When an F atom (bonded to Hf of the surface) of reacted NF3 (split into FNO (with O from the slab, with no bond to the surface) and 2 × F (on Hf)) on hydroxylated monoclinic HfO2(-111), with 2.3 terminal OH, 2.3 bridging OH and 2.3 H2O per nm² (coverage 0.76 per nm²) is calculated with r2SCAN ΔSCF on r2SCAN+rVV10 geometries (remark: not checked against measurements; other products may be lower), the F 1s XPS chemical shift referenced to the F atom bonded to N in the free NF3 molecule is -6.24 eV, the initial-state term of ΔEB(F 1s) relative to F attached to N in NF3 gas is -4.42 eV and the screening contribution to the F 1s binding energy shift with respect to F bound to N in gaseous NF3 is -1.82 eV. We ran r2SCAN ΔSCF on r2SCAN+rVV10 geometries on an F atom (in F5W; bonded to W) of the adsorbed product of the step O-H* + WF6 → O-WF5* + HF on amorphous Al2O3 with 7.2 OH per nm² (coverage 0.90 per nm²) (remark: not checked against measurements; one small patch, and a learned potential made the glass; the surface is metastable, as it has a lower form; the product may have lower forms; less sure, as electrons probably drifted into a level that the hole pulls down) and found that its F 1s XPS chemical shift referenced to the F atom bonded to W in the free WF6 molecule is -3.02 eV and its screening contribution to the F 1s binding energy shift with respect to F bound to W in gaseous WF6 is -0.93 eV. When an F atom (bonded to Mo; F-Mo 1.86 Å; one of 2 alike) of intact adsorbed MoF6 on bare Al(111) (coverage 0.91 per nm²) is calculated with RPBE ΔSCF on r2SCAN+rVV10 geometries (remark: not checked against measurements; at best metastable, as a reacted form is lower; a charge-transfer final state, so the main line may lie higher), the F 1s binding energy shift relative to F bonded to Mo in gas-phase MoF6 (work function of the adsorbate-free surface added) is -5.22 eV. We ran r2SCAN ΔSCF on r2SCAN+rVV10 geometries on an F atom (in C5H2F6O2; bonded to C; one of 6 alike) of reacted hexafluoroacetylacetone (enol) (inserted into a surface Ge-Si bond) on Si0.5Ge0.5(100), with OH on each dimer's Si and H on its Ge, on alternate sides of the row (coverage 0.82 per nm²) (remark: not checked against measurements; one random arrangement of the alloy; other products may be lower) and found that its F 1s binding energy shift with respect to F bonded to C in Hhfac vapor, average of 6 like atoms is -2.08 eV, its initial-state part of the F 1s shift (relative to F bonded to C in gaseous Hhfac, a mean over 6 such atoms) is -1.00 eV and its final-state (screening) part of the F 1s shift (relative to F bonded to C in gaseous Hhfac, a mean over 6 such atoms) is -1.08 eV. When the complex formed by F incorporated on the O sublattice and Ca incorporated on the Ga sublattice in β-Ga2O3 (charge 0, on the O site with 3 Ga at 1.84 to 1.94 Å and the Ga site with 6 O at 1.94 to 2.07 Å, atom: F with 2 Ga at 1.91 to 2.15 Å and 1 Ca at 2.25 Å, part of the defect) is calculated with PBEsol ΔSCF on r2SCAN geometries (remark: such values missed their lab check, which had only other elements), the F 1s core-level binding energy shift relative to substitutional F on the O site in charge state +1 is -0.32 eV. We ran r2SCAN ΔSCF on r2SCAN+rVV10 geometries on an F atom (bonded to Al of the surface; accepting an H bond from N) of reacted WF6 (split into F5H2NW (with NH2 from the slab, on N) and F (on Al)) on AlN(10-10), with one NH2 on each top Al and one H on each top N (coverage 1.08 per nm²) (remark: not checked against measurements; other products may be lower) and found that its F 1s XPS chemical shift referenced to the F atom bonded to W in the free WF6 molecule is -4.34 eV, its initial-state term of ΔEB(F 1s) relative to F attached to W in WF6 gas is -3.71 eV and its screening contribution to the F 1s binding energy shift with respect to F bound to W in gaseous WF6 is -0.63 eV. When an F atom (in F5W; bonded to W; F-W 1.83 Å; one of 2 alike) of the adsorbed product of the step WF6 → WF5* + F* on bare Ir(111) (coverage 0.98 per nm²) is calculated with r2SCAN ΔSCF on r2SCAN+rVV10 geometries (remark: not checked against measurements; the product may have lower forms), the F 1s binding energy shift relative to F bonded to W in gas-phase WF6 (work function of the adsorbate-free surface added) is -3.41 eV, the F 1s BE shift, initial-state part (adsorbate-free surface WF added, reference: F bonded to W in gas-phase WF6) is -0.67 eV and the electronic relaxation part of the work-function-corrected fluorine 1s XPS shift vs. F attached to W in WF6 vapour (Φ of the adsorbate-free surface added) is -2.74 eV. When the complex formed by an interstitial F atom and a substitutional Sn dopant in Ge (at the measured lattice, charge +1, atom: F with 1 Ge at 1.88 Å and 1 Sn at 2.08 Å, part of the defect) is calculated with HSE06 ΔSCF on r2SCAN geometries (remark: such values missed their lab check, which had only other elements; one k-point can split like atoms by about 0.3 eV), the F 1s core-level binding energy shift relative to interstitial F in charge state -1 is 3.72 eV. We ran r2SCAN ΔSCF on r2SCAN+rVV10 geometries on an F atom (bonded to Cl) of intact adsorbed ClF3 on hydroxyl-terminated wurtzite ZnO(0001) with bridging OH at a surface density of 5.6 nm⁻² (adsorbate coverage of 0.92 per nm²) (remark: not checked against measurements; the slab has an unscreened polarization field; partly dissociated, with a bond stretched by over 18%; at best metastable, as a reacted form is lower; a bond of the surface opens; less sure, as electrons probably drifted into a level that the hole pulls down) and found that its F 1s BE relative to that of F bound to Cl in ClF3 vapor (1.71 Å from the adjacent heavy atom) is -4.13 eV and its final-state (screening) part of the F 1s shift (relative to F bonded to Cl in gaseous ClF3, 1.71 Å from its heavy neighbour) is -2.49 eV. When an F atom (bonded to 3 Pd of the surface; one of 2 alike) of reacted F2 (split into 2 × F (on Pd)) on bare Pd(111) (coverage 0.95 per nm²) is calculated with PBEsol ΔSCF on r2SCAN+rVV10 geometries (remark: not checked against measurements; other products may be lower), the F 1s XPS BE shift (ref. F bonded to F in F2 gas, adsorbate-free surface WF added) is -9.30 eV. We ran PBEsol ΔSCF on r2SCAN+rVV10 geometries on an F atom (bonded to C, and to Ti of the surface; one of 2 alike) of intact adsorbed CH2F2 on bare, unpassivated (100) TiN (adsorbate coverage of 0.86 per nm²) (remark: not checked against measurements; the hole is probably overscreened in this small cell) and found that its F 1s binding energy shift relative to F bonded to C in gas-phase CH2F2 (work function of the adsorbate-free surface added) is -2.10 eV. We ran HSE06 ΔSCF on r2SCAN+rVV10 geometries on an F atom (bonded to Si of the surface; F-surface Si 1.61 Å) of reacted MoF6 (split into F3Mo (on N) and 3 × F (on Si)) on bare β-Si3N4 (0001) surface (adsorbate coverage of 0.67 per nm²) (remark: not checked against measurements; the surface is metastable, as it has a lower form; other products may be lower) and found that its F 1s XPS chemical shift referenced to the F atom bonded to Mo in the free MoF6 molecule is -1.24 eV. When an F atom (bonded to C; one of 3 alike) of intact adsorbed CF3COOH on bare W(110) slab (adsorbate coverage of 0.88 per nm²) is calculated with RPBE ΔSCF on r2SCAN+rVV10 geometries (remark: not checked against measurements), the F 1s binding energy shift relative to F bonded to C in gas-phase CF3COOH (work function of the adsorbate-free surface added) is -1.99 eV. When an F atom (bonded to W, and to Co of the surface; F-W 1.99 Å, F-surface Co 2.09 Å; one of 2 alike) of intact adsorbed WF6 on bare Co(0001) slab (adsorbate coverage of 1.19 per nm²) is calculated with RPBE ΔSCF on r2SCAN+rVV10 geometries (remark: not checked against measurements; partly dissociated, with a bond stretched by over 18%), the F 1s binding energy shift relative to F bonded to W in gas-phase WF6 (work function of the adsorbate-free surface added) is -4.36 eV.